Cs1 Rb2 Sb1 Se4 (I-4, No. 82); r²SCAN+rVV10; electron band mass 1.20 m₀